Computed values

When WOCl4/Si(100)-(2×1)-H (one H bonded to each dimer atom) (undissociated, 0.85 molecules/nm²) is calculated with r2SCAN+rVV10 (remark: the gap nearly closes, so it's sensitive to the cell and method), the min. d(W–H), adsorbate W to surface H is 2.16 angstrom, the largest change in W–Cl bond distance upon adsorption is 0.018 angstrom and the largest change in W–O bond distance upon adsorption is 0.005 angstrom.
When Mo(C2H5)F3* dissociation to Mo(C2H5)F2* + F* at the (110) surface of molybdenum is calculated with harmonic transition-state theory on optB88-vdW//rev-vdW-DF2 (remark: the same calculation in rev-vdW-DF2 missed its lab check on barriers; the saddle has no imaginary mode on a rigid slab), the log10(k_f/s⁻¹) at 200 °C is 8.8, the log10(k_f/s⁻¹) at 300 °C is 9.7, the log10(k_f/s⁻¹) at 400 °C is 10.2 and the log10(k_rev/s⁻¹) at 300 °C, per site at unit coverages is 8.8.
We ran r2SCAN meta-GGA on an O atom (bonded to 1 In, 2 Ga and 1 Zn; 2.92 Å from the defect) at an O vacancy (charge 0; the missing O was bonded to 2 In and 2 Ga; nearest metals In at 1.6 Å, Ga at 2.0 Å, Ga at 2.4 Å, In at 2.6 Å and Zn at 2.9 Å) in a-InGaZnO4 (remark: such values missed their lab check; a learned potential made the glass) and found that its ¹⁷O C_Q is -3.55 MHz and its asymmetry η_Q of the quadrupole coupling tensor is 0.61.
We ran transition-state theory on ωB97M(2)//PBE0-D3(BJ) on the gas-phase reaction Rh(allyl)3 + H2 → Rh(allyl)2H + propene (remark: not checked against measurements; oxidative addition wasn't searched) and found that its base-10 logarithm of the per-molecule reaction rate in s⁻¹ at 200 °C and p(co-reactant) = 100 Pa is -8.3, its base-10 logarithm of the per-molecule reaction rate in s⁻¹ at 300 °C and p(co-reactant) = 100 Pa is -6.2 and its base-10 logarithm of the per-molecule reaction rate in s⁻¹ at 400 °C and p(co-reactant) = 100 Pa is -4.7.
When F_O in amorphous In-Ga-Zn-O (In:Ga:Zn = 4:1:1) (charge state +1, fluoride ion, F–In bond lengths 2.15, 2.26 and 2.52 Å) is calculated with r2SCAN meta-GGA (remark: a learned potential made the glass), the highest harmonic wavenumber of the defect with the host atoms frozen is 361 1/cm and the AIM charge q(F) of that atom is -0.80 e.
We ran HSE06 hybrid DFT on a hafnium-on-magnesium substitution (Hf_Mg) in Al2MgO4 spinel and found that its spectral width of the emission at T = 300 K (h⁺ capture, initial q = +1) is 0.83 eV.
When one Ta atom on free-standing monolayer 1H-MoS2 with Re in place of one Mo is calculated with HSE06+rVV10 on r2SCAN+rVV10 geometries (remark: the same calculation in r2SCAN+rVV10 missed its lab check), the ΔE_TS for atom permeation, referenced to the gas-phase atom is -3.81 eV and the transition-state energy for passing through the sheet, relative to an adatom on the pristine sheet is -0.88 eV.
We ran r2SCAN+rVV10 on the reaction Hf(MeCp)2Me2 → C14H19Hf* + H* (by C-H scission; Hf(MeCp)2Me2 = dimethylbis(methylcyclopentadienyl)hafnium) at a full inhibitor layer of aniline (bound by aniline → C6H6N* + ½ H2; 2.0 per nm²) on clean tungsten (110) surface (simulation cell cross-section 1.48 nm²) (remark: not checked against measurements; an unconfirmed saddle) and found that its saddle-point energy relative to the isolated reactants is -0.18 eV, its energy barrier with respect to the adsorbed state is 0.95 eV and its increase in TS energy caused by the inhibitor, relative to the uninhibited surface, each at its best site is 2.41 eV.
When the reaction O-H* + Ru(EtCp)2 → O-Ru(EtCp)* + EtCpH (Ru(EtCp)2 = bis(ethylcyclopentadienyl)ruthenium) at a full inhibitor layer of benzotriazole (bound by benzotriazole + OH* → C6H4N3* + H2O; 2.1 per nm²) on a-SiO2 (4.1 OH/nm²) (1.45 nm² periodic slab, gas held at 10 Pa) is calculated with transition-state theory on ωB97M-V//r2SCAN+rVV10 (remark: not checked against measurements; an unconfirmed saddle; one patch of a glass that a learned potential made; the separated products may be too high; the slab has a lower form; with estimated vibrations), the common logarithm of the net per-site reaction rate in s⁻¹ at 150 °C, competition from other reactions ignored is -23.0, the common logarithm of the net per-site reaction rate in s⁻¹ at 250 °C, competition from other reactions ignored is -19.2 and the common logarithm of the net per-site reaction rate in s⁻¹ at 350 °C, competition from other reactions ignored is -16.6.
When a single layer of Ga2Se3 adopting an α-In2Se3-type lattice (in a form with sixfold metals and the middle anion centred (AbCaB), on the polar form's lattice) is calculated with r2SCAN meta-GGA (remark: not checked against measurements), the energy difference ΔE with respect to the polar phase is 518.63 meV per 5-atom cell.
When the oxidative addition reaction MoBr4 + NH3 → MoH(NH2)Br4 in the gas phase is calculated with PBE0-D3(BJ) on a saddle from the learned potential OrbMol-v2 (remark: not checked against measurements; DFT didn't confirm this saddle), the transition-state electronic energy relative to the separated reactants (triplet path) is 200.4 kJ/mol.
We ran HSE06-D3(BJ)//r2SCAN+rVV10 on the reaction B2H6(g) → BH3* + BH3(g) (dissociative adsorption) at the two atoms of one dimer (bare Si and bare Si) on otherwise H-covered Si(001)-2×1, with one Ga atom just under the site (2.36 nm² cell) (remark: r2SCAN+rVV10 missed its lab check on barriers; a lower path may exist; no saddle was found) and found that its activation energy with respect to the adsorbed reactant is 1.66 eV and its overall reaction barrier, maximum energy rise from any state to a subsequent state, including product desorption is 1.66 eV.